First-principles data

We ran PBE0-D3(BJ)/SMD//B3LYP-D4 with no outer waters and a literature proton hydration energy on the aqueous equilibrium [Cu(NH3)(H2O)2]⁺ ⇌ [Cu(NH3)(OH)] + H2O + H⁺ (remark: the same calculation in ωB97M-V/SMD missed its lab check; the method's mean absolute error on like measurements is 4.1 log units) and found that its ionisation constant pKa at 25 °C is 8.1.
We ran PBEsol ΔSCF on r2SCAN+rVV10 geometries on an F atom (bonded to 3 Rh of the surface) of the adsorbed product of the step MoF6 → MoF5* + F* on clean Rh(111) surface (coverage 1.01 per nm²) (remark: its lab check passed, but had no case like this; the product may have lower forms) and found that its F 1s core-level binding energy relative to E$_{F}$ (calibrated against one experimental peak) is 682.83 eV.
We ran unimolecular rate theory on ωB97M(2)//PBE0-D3(BJ) on gaseous CH3CH(CH3)NCHCHNH (10 Pa in 100 Pa of N2) (remark: the same calculation in ωB97M-V missed its lab check on main-group rates; faster routes may be missing) and found that its upper-limit log10 k$_{tot}$ (k$_{tot}$ in s⁻¹), single-step unimolecular dissociation, all channels, 100 °C is -24.2, its upper-limit log10 k$_{tot}$ (k$_{tot}$ in s⁻¹), single-step unimolecular dissociation, all channels, 200 °C is -15.0, its upper-limit log10 k$_{tot}$ (k$_{tot}$ in s⁻¹), single-step unimolecular dissociation, all channels, 300 °C is -8.9, its upper-limit log10 k$_{tot}$ (k$_{tot}$ in s⁻¹), single-step unimolecular dissociation, all channels, 400 °C is -4.7 and its lower bound on decomposition temperature T$_{dec}$, defined by a total one-step unimolecular rate of 0.01 s⁻¹ is 480 °C.
We ran LDA on TiO$_{2}$:Al (rutile, 2 Al_Ti + 1 V_O in 16 f.u.) (lowest arrangement found, (101) film at -2% biaxial strain, space group P1, the ideal rutile cell's axes) (remark: not checked against measurements; the rutile cell can't hold a distortion that may lower it; for one orientation of the dopants; undoped rutile TiO2 comes out much too soft; includes local shifts around the defects) and found that its polar displacement parallel to a averaged over titanium sites is 0.032 angstrom, its average polar displacement of Ti along b is 0.032 angstrom and its mean polar off-centring of titanium along the c axis is 0.000 angstrom.
When atomic I adsorbed on Co/Si-terminated CoSi(100) is calculated with r2SCAN+rVV10//rev-vdW-DF2 (remark: the same calculation in rev-vdW-DF2 missed its lab check; the slab's lower magnetic state isn't used), the adsorption energy E$_{ads}$ (negative = bound) is -2.79 eV and the energy of formation from HI(g) and H$_{2}$(g) is -1.70 eV.
When NaCl-type AlN with 25% Zn and 25% Si substitution on the cation sublattice (stress-free, one quasi-random Al24Zn12Si12N48 cell) is calculated with r2SCAN+rVV10, the unit-cell volume per cation site is 16.86 Å^3.
When GaN in the flat-layer P6_3/mmc-type hexagonal structure (planarity imposed), with Zn on 25% and Ti on 25% of cation sites (stress-free, one quasi-random Ga24Zn12Ti12N48 cell) is calculated with PBEsol (remark: not checked against measurements), the energy relative to the wurtzite-type (B4) structure is 211.6 meV per formula unit.
When Al on Hf's site next to interstitial H in monoclinic HfO2 (space group P21/c) (charge -1, spin 1/2, about C1 symmetry, nucleus: Hf with 7 O at 2.05 to 2.24 Å, 3.43 Å from the atom with the most spin) is calculated with r2SCAN on HSE06 geometries (remark: this charge is never the stable one), the Voronoi spin population of the atom is 0.033 electrons.
When CCHCHCHCC adsorbed on Al/Sc-terminated Al3Sc(111) is calculated with optB88-vdW//rev-vdW-DF2 (remark: the same calculation in rev-vdW-DF2 missed its lab check), the energy of formation from CH$_{4}$(g) and H$_{2}$(g) is 7.66 eV.
When the etch step *GaF2 + *N + HF(g) + HF(g) → *GaF2-F + *N-H + HF(g) (HF splitting its H-F bond over GaF2 and N, with a second HF as the proton's relay) on GaN(0001), with three F for every four top Ga atoms (1.05 nm² cell) is calculated with ωB97M-V//r2SCAN+rVV10 (remark: not checked against measurements; a barrierless path may exist; a higher saddle may lie on the way; other bonds change too; the polar slab has an unscreened field; the product isn't quite the equation's; the saddle covers only a later part of the step; the saddle covers only part of the step), the reverse barrier from the adsorbed products is 0.89 eV.
When BHCl on Ni(111) is calculated with optB88-vdW//rev-vdW-DF2 (remark: the same calculation in rev-vdW-DF2 missed its lab check), the formation energy relative to BH$_{3}$(g), HCl(g) and H$_{2}$(g) is -2.47 eV.
We ran transition-state theory on rev-vdW-DF2//r2SCAN+rVV10 on RuO4 adsorbed on a full inhibitor layer of 1-hexyne (bound by BuCCH → C6H9* + ½ H2; 6.1 per nm²), less one molecule per cell, on clean Cu(111) surface (1.48 nm² cell, gas at 10 Pa) (remark: not checked against measurements; the inhibitors move aside, over an unknown barrier; with estimated vibrations) and found that its base-10 logarithm of the equilibrium fractional coverage of the intact adsorbate at 250 °C, without reactions is 0.0.
We ran PBEsol ΔSCF on r2SCAN+rVV10 geometries on an O atom (in OH; bonded to H, and to Si of the surface; donating an H bond to N) of reacted atomic O (turned into OH (with H from the slab, on Si)) on β-Si3N4(0001) with 6.0 Si-H and 6.0 NH per nm² (coverage 0.67 per nm²) (remark: not checked against measurements; other products may be lower) and found that its ΔE$_{B}$(O 1s) relative to O bound to 2 H in H$_{2}$O(g) is -3.43 eV.
When Cl replacing Si in Ru$_{2}$Si (space group #62) is calculated with r2SCAN + defect scattering theory (remark: not checked against measurements), the orientationally averaged specific residual resistivity (dilute limit) is 18.2 μΩ cm per at.%, the a-axis residual resistivity per atomic percent in the dilute limit is 21.5 μΩ cm per at.%, the dρ_0,b/dc (c → 0) is 10.2 μΩ cm per at.% and the c-axis residual resistivity per atomic percent in the dilute limit is 22.7 μΩ cm per at.%.
When an In atom (bonded to 5 O at 2.05 to 2.42 Å) in amorphous InGaZnO$_{4}$ (defect-free, quenched sample 6) is calculated with HSE06 on r2SCAN geometries (remark: such values missed their lab check, which had only other elements; a learned potential made the glass), the C_Q(¹¹⁵In) is 243 MHz.
We ran ωB97X-D3(BJ) on the gas-phase addition MoO2I2 + HCHO → Mo(HCOO)(OH)I2 and found that its Hirshfeld charge at the Mo center of the product is 0.61 e and its Hirshfeld charge at the C center of the product is 0.20 e.
When P at the coincidence interface of Rh(111) with β-Si3N4(0001) (one solute atom per 1.56 nm², matched at 25:3 surface cells, rotated by 30°, Si3N4 strained by 2% and 2%) is calculated with RPBE (remark: not checked against measurements; an idealized interface, with no sites tried inside the Si3N4), the impurity segregation energy from substitutional solution in bulk rhodium, energetically most favourable site (negative if bound) is -1.75 eV.
When the unimolecular decomposition of SiF$_{2}$(NH$_{3}$)(g) to SiF(NH$_{3}$)(g) and F(g) is calculated with PBE0-D3(BJ)//ωB97X-D3(BJ) (remark: not checked against measurements), the BDE(0 K) is 6.25 eV.
When the gas-phase ion-pair formation e⁻ + BF3(PMe3) → BF2(PMe3)⁺ + F⁻ + e⁻ is calculated with PBE0-D3(BJ)//ωB97X-D3(BJ) (remark: not checked against measurements), the thermochemical onset at 0 K is 8.41 eV.
When a Cl atom (bonded to Si of the surface) of reacted Cl2 (split into Cl (on Si) and Cl (with no bond to the surface)) on Si(100)-(2×1), with one NH2 and one H on each dimer, and every NH2 on the same side of the row (coverage 0.85 per nm²) is calculated with PBEsol ΔSCF on r2SCAN+rVV10 geometries (remark: not checked against measurements; other products may be lower), the BE(Cl 2p3/2) − BE(Cl 2p3/2, Cl bonded to Cl in Cl$_{2}$ gas) is -4.57 eV.
We ran LDA on a 180°-twisted (antiparallel) ZrSe$_{2}$ bilayer whose stacking slides from AbC AcB to AbC BaC (at +4% biaxial strain, sites lettered from the bottom, anions in capitals) (remark: not checked against measurements) and found that its formation energy of a shear domain wall within the FK model is 0.585 eV/nm, its tensile DW energy (FK model) is 0.874 eV/nm and its tensile domain wall thickness in the FK model is 6.48 nm.
When an O-site vacancy neighboring an interstitial H atom in zircon-type hafnium silicate (charge 0, spin 1/2, about Cs symmetry, nucleus: Si with 4 O at 1.62 Å, 7.27 Å from the atom with the most spin) is calculated with r2SCAN on HSE06 geometries (remark: this charge is never the stable one; the isotropic part lacks core polarization), the isotropic hyperfine constant a(²⁹Si) is -15.7 MHz and the ²⁹Si anisotropic hyperfine parameter b (with A∥ = a + 2b) is -0.79 MHz.
We ran PBEsol on a 6-atom Sb cluster on Ru(0001) (unreacted with the surface) (remark: the same calculation in r2SCAN+rVV10 missed its lab check; a larger cell may hold a lower, longer shape) and found that its energy of the heaped or upright form less the flat-lying form is 2.95 eV.
We ran harmonic transition-state theory on RPBE//rev-vdW-DF2 on the surface reaction CpH_ads → Cp_ads + H_ads on Al$_{3}$Ti(110) with Al termination (remark: a lower minimum than the products' lies just after the saddle) and found that its 300 °C reverse rate constant per site at unit coverages, log10(k/s⁻¹) is 6.2.